{"formula": "ordered TiS₁.₅Se₀.₅", "sg": "P3m1", "case": "neutral selenium vacancy (V_Se), relative to the pure elements, supercell of 24 atoms", "xc": "optB88-vdW", "remark": "doubtful: it includes the strain energy of another functional's geometry", "ΔE_f [eV]": 2.48}
{"formula": "BiSb₃Se₂Te₄", "case": "neutral antimony-on-selenium antisite defect (Sb_Se) (next to 1 Bi and 5 Sb) in a sheet, 20-atom supercell", "xc": "revPBE", "electron work function [eV]": 4.89}
{"formula": "CaLaCd₂", "case": "thin film exposing the (110) face, ≈11 Å thick, Ca → Y substitution at the outermost Ca sites", "xc": "rVV10", "N(E) within ~0.2 eV of E_F [states/eV per atom]": 1.026}
{"formula": "wolframite InTaO₄ (001)", "sg": "P2/c", "case": "10.3 Å thin film", "xc": "r2SCAN meta-GGA", "ionization potential [eV]": 7.02}
{"formula": "PdPTe (010)", "sg": "Cm", "case": "3.6 Å thin film", "xc": "DFT (PBEsol)", "calculated band gap [eV]": 0.00}
{"formula": "InBP₂ (112̄0)", "sg": "R3m", "case": "9.1 Å thin film", "xc": "DFT (PBEsol)", "surface energy per unit area [J m⁻²]": 0.18}
{"formula": "24R-SiC", "case": "boron substituting for carbon (B_C) (site 5 of 8), doped with 4.17% boron", "expt.": "undoped SiC (24R, R3m): band gap 2.73 eV (indirect, exciton energy gap (exciton binding energy not added), low temperature, optical absorption and luminescence)", "xc": "r2SCAN meta-GGA", "calculated widest band gap in the vicinity of the Fermi level [eV]": 1.376, "calculated energy gap between occupied and unoccupied states [eV]": 0.000}
{"formula": "CdHg₃I₅Br₃", "sg": "Pmm2", "xc": "MACE-MPA-0+D3(BJ) (machine-learned potential)", "mean atomic volume [A^3/atom]": 37.7}
{"formula": "ordered Sb₂Se₁.₅Te₁.₅ (010)", "sg": "C2/m", "case": "4.1 Å thin film", "expt.": "bulk Sb2Se1.5Te1.5 (alloy): optical gap 0.09 eV (optical properties)", "xc": "DFT (PBEsol)", "calculated band gap [eV]": 1.31}
{"formula": "PdNiGeSi", "sg": "Pmn21", "xc": "r2SCAN meta-GGA", "N(E) within ~0.2 eV of E_F [states/eV per atom]": 0.259}
{"formula": "Ge₂BiSb₃Te₈", "sg": "Pm", "case": "isolated sheet, 2-layer", "xc": "rSCAN", "remark": "doubtful", "electron affinity (EA) [eV]": 5.24}
{"formula": "ordered Sn₀.₅Ge₀.₅ (101̄0)", "sg": "P6₃mc", "case": "hydrogen-terminated film, 7.5 Å thick", "xc": "r2SCAN meta-GGA", "electron affinity (EA) [eV]": 3.60}
{"formula": "CsK₃Ag₄Ti₂Te₈", "sg": "Amm2", "xc": "r2SCAN meta-GGA", "mean interatomic distance between potassium and its 18 nearest neighbouring atoms [Å]": 4.164}
{"formula": "Sc₉B₃In₂Sn", "sg": "P3̄m1", "xc": "SevenNet-0 (machine-learned potential)", "bulk elastic modulus [GPa]": 72}
{"formula": "ordered Pd₃Zn₀.₅Hg₀.₅", "sg": "P6̄m2", "case": "neutral zinc-on-palladium antisite defect (Zn_Pd) (site 1 of 2), relative to the pure elements, supercell of 24 atoms", "xc": "r2SCAN meta-GGA", "remark": "doubtful: it includes the strain energy of another functional's geometry", "ΔE_f [eV]": -0.98}
{"formula": "Hf₂TiC₃ (001)", "sg": "Immm", "case": "19.1 Å thin film", "xc": "r2SCAN meta-GGA", "remark": "doubtful: it includes the strain energy of another functional's geometry", "surface energy per unit area [J m⁻²]": 3.82}